Computed values

Calculations on gaseous Ru(C2H4)(CO)3 (name: tricarbonyl(ethylene)ruthenium) with ωB97M-V//ωB97X-D3(BJ) (remark: not checked against measurements; far from the other functionals) yield an AIE of 6.96 eV.

With ωB97M-V//ωB97X-D3(BJ), we obtain for gaseous CH3CH2CO2 (remark: not checked against measurements) an adiabatic ionization energy (rearranged cation) of 6.92 eV.

With B2GP-PLYP-D3(BJ)//ωB97X-D3(BJ), we obtain for gaseous GeOBr2 (name: dibromooxogermanium) (remark: not checked against measurements) an AIE of 10.13 eV, a vertical electron affinity of 1.25 eV, an adiabatic electron affinity EA_ad of 2.55 eV and a vertical detachment energy (VDE) of the anion of 3.56 eV.

Calculations on gaseous ZnMe(nPr) (name: methyl(propyl)zinc) with CCSD(T)//ωB97X-D3(BJ) (remark: not checked against measurements) yield an AIE of 8.44 eV.